Calculated properties

formula; space group; system; method; remark; result
triclinic AgBi₃O₁₀P₂(001) surface; P1, triclinic; terminated by Ag over O, from the bulk band edges; HSE06 hybrid DFT; -; ionization potential 6.15 eV
rhombohedral magnesium selenide (MgSe); R3m, rhombohedral; (101̄4) slab, terminated by Mg over Se, from the bulk band edges; r²SCAN+rVV10; -; ionization potential 6.80 eV
ZnAlPSe; R3m; (11-20) surface, ending in ZnAlPSe over ZnAlPSe, from the bulk band edges; HSE06 hybrid DFT; -; ionization potential 6.25 eV
tetragonal ytterbium iron germanide (YbFe₂Ge₂); I4/mmm, tetragonal; (001) slab, terminated by a half-occupied layer of Yb over Ge; r2SCAN meta-GGA; -; moment within spheres of topmost atoms (Fe) 2.74 μB
tetragonal silver mercury iodide (Ag₂HgI₄); P4̄2m, tetragonal; Hg vacancy (VHg); r²SCAN+rVV10 with HSE06 band edges; further charges may be stable; "unpaired electrons (charge 0) 0.00; unpaired electrons (charge -1) 1; unpaired electrons (charge -2) 0.00"
monoclinic C₆H₂PO₂F₅; P2₁, monoclinic; S substitutional on F (SF), site 2a at 0.22 0.74 0.64; HSE06 hybrid DFT; -; "transition level above valence band (+1/0) 0.55 eV; transition level below conduction band (+1/0) 4.49 eV; transition level above valence band (0/-1) 2.88 eV; transition level below conduction band (0/-1) 2.16 eV"
triclinic indium tin oxide (In₄Sn₃O₁₂); P1, triclinic; -; r2SCAN meta-GGA; -; volume 12.2 Å³ per atom
rhombohedral calcium cobalt iridium oxide (Ca₃CoIrO₆); R3̄c, rhombohedral; -; r2SCAN meta-GGA; -; energy of formation -2.23 eV per atom
orthorhombic barium zinc oxide (BaZn₂O₃); Immm, orthorhombic; O vacancy (VO), site 4j at 0.5 0 0.21; HSE06 hybrid DFT; further charges may be stable; "transition level above valence band (+2/0) 2.39 eV; transition level below conduction band (+2/0) 0.76 eV"
alpha-quartz SiO2; P3221; Al on Si's site next to interstitial K; PBE0; -; transition level above valence band (+1/0) 0.94 eV
orthorhombic barium titanium oxide (BaTi₄O₉); Pmmn, orthorhombic; (011) slab, terminated by BaO over O, from the bulk band edges; r2SCAN meta-GGA; -; ionization potential 5.89 eV
alpha-Al₂O₃; R3̄c, rhombohedral; Ga–Mg complex (GaAl–MgAl); r2SCAN meta-GGA; -; "transition level above valence band (+1/0) -0.10 eV; transition level above valence band (0/-1) 0.20 eV"
wollastonite-2M (CaSiO₃); -; H interstitial (Hᵢ); HSE06 hybrid DFT; -; "transition level above valence band (+1/-1) 4.59 eV; transition level below conduction band (+1/-1) 2.12 eV"
orthorhombic tantalum cobalt phosphide (TaCoP); Pnma, orthorhombic; -; r2SCAN meta-GGA; -; volume 12.5 Å³ per atom
rhombohedral lithium tantalum niobium oxide (Li₈TaNb₇O₂₄); R3, rhombohedral; Nb-on-Ta antisite defect (NbTa); HSE06 hybrid DFT; further charges may be stable; "transition level above valence band (+4/0) 1.04 eV; transition level below conduction band (+4/0) 4.09 eV"
monoclinic ZnTiB₂O₆; P2₁/c, monoclinic; Zn-on-Ti antisite defect (ZnTi); HSE06 hybrid DFT; further charges may be stable; "transition level above valence band (-1/-2) 1.25 eV; transition level below conduction band (-1/-2) 3.14 eV"
monoclinic Be₂Si₂As₃P; C2, monoclinic; O substitutional on P (OP); r²SCAN with HSE06 band edges; -; "zero phonon line (electron capture at charge +1) 1.04 eV; relaxation energy (electron capture at charge +1) 0.31 eV; mean phonon energy (electron capture at charge +1) 34 meV; lower bound on the Huang Rhys factor (electron capture at charge +1) 9.2; classical barrier to nonradiative capture (electron capture at charge +1) 0.44 eV; emission peak if radiative (electron capture at charge +1) 0.73 eV"
rhombohedral B₄C; -; Si substitutional on C (SiC), site 3a at 0 0 0; r²SCAN with HSE06 band edges; further charges may be stable; "unpaired electrons (charge +1) 1; unpaired electrons (charge 0) 0.00"
trigonal barium chromium uranium sulfide (Ba₄Cr₂US₉); P321, trigonal; (112̄0) slab, terminated by 2 Ba over 2 Ba and 2 S, from the bulk band edges; r²SCAN+rVV10; -; electron affinity 2.49 eV
cubic zinc beryllium selenide (ZnBe₃Se₄); P4̄3m, cubic; (100) slab, terminated by a half-occupied layer of Be over 2 Se, from the bulk band edges; HSE06 hybrid DFT; -; electron affinity 2.55 eV
hexagonal yttrium fluoride (YF₃); P6₃/m, hexagonal; Tm substitutional on Y (TmY), in the growth that favours it most; r²SCAN with HSE06 band edges; -; formation energy with Fermi level in mid gap 0.20 eV
orthorhombic cerium rhenium boride (CeReB₄); Pbam, orthorhombic; (211) slab, terminated by 4 B over ReB₂; r2SCAN meta-GGA; -; tensile surface stress averaged over directions 2.9 N/m
Ba2Ga6O11; Pnnm; K on Ba's site, site 4g at 0.03 0.15 0, in the growth that favours it most; r²SCAN with HSE06 band edges; further charges may be stable; formation energy with Fermi level in mid gap 0.21 eV
orthorhombic tungsten cobalt phosphide (WCoP); Pnma, orthorhombic; dilute limit of Sn doping; r2SCAN meta-GGA; "it replaces P; with a chemical potential of -0.88 eV for the replaced atom"; heat of solution from its element 3.07 eV
O1-NiO₂; P3̄m1, trigonal; Ni vacancy (VNi); r²SCAN+rVV10 with HSE06 band edges; further charges may be stable; "zero phonon line (hole capture at charge 0) 1.37 eV; relaxation energy (hole capture at charge 0) 0.17 eV; mean phonon energy (hole capture at charge 0) 52 meV; lower bound on the Huang Rhys factor (hole capture at charge 0) 3.2; classical barrier to nonradiative capture (hole capture at charge 0) 2.17 eV; emission peak if radiative (hole capture at charge 0) 1.20 eV"
DyCuSi; P63/mmc; (0001) surface, ending in half a plane of Dy over CuSi; r2SCAN meta-GGA; -; surface energy 1.71 J/m²
Cs2GeSe3; C2/m; (11-1) surface, ending in Cs over Se, from the bulk band edges; r²SCAN+rVV10; -; electron affinity 2.41 eV
hexagonal neodymium platinum boride (NdPt₂B); P6₂22, hexagonal; (101̄1) slab, terminated by a half-occupied layer of Nd over NdPt; r2SCAN meta-GGA; -; outer atoms move out from slab middle (Nd) -0.17 Å
cubic intermetallic Ru₂FeAl(110) surface; Fm3̄m, cubic; terminated by Ru₂FeAl over Ru₂FeAl; r2SCAN meta-GGA; -; work function 4.79 eV
monoclinic lutetium niobium oxide (LuNbO₄); P2/c, monoclinic; F substitutional on O (FO), site 4g at 0.25 0.07 0.59; HSE06 hybrid DFT; further charges may be stable; "transition level above valence band (+1/0) 3.88 eV; transition level below conduction band (+1/0) 1.09 eV"
tetragonal silver copper aluminum telluride (AgCuAl₂Te₄); I4̄2m, tetragonal; Te vacancy (VTe), in the growth that favours it most; r²SCAN+rVV10 with HSE06 band edges; -; "formation energy with Fermi level at valence band top (charge +2) 2.37 eV; formation energy with Fermi level at valence band top (charge +1) 3.04 eV; formation energy with Fermi level at valence band top (charge 0) 2.14 eV; formation energy with Fermi level at valence band top (charge -2) 4.76 eV; formation energy with Fermi level at valence band top (charge -3) 6.72 eV"
tetragonal intermetallic ThBi₂(100) surface; P4/nmm, tetragonal; terminated by a half-occupied layer of ThBi₂ over ThBi₂; r²SCAN+rVV10; -; work function 3.94 eV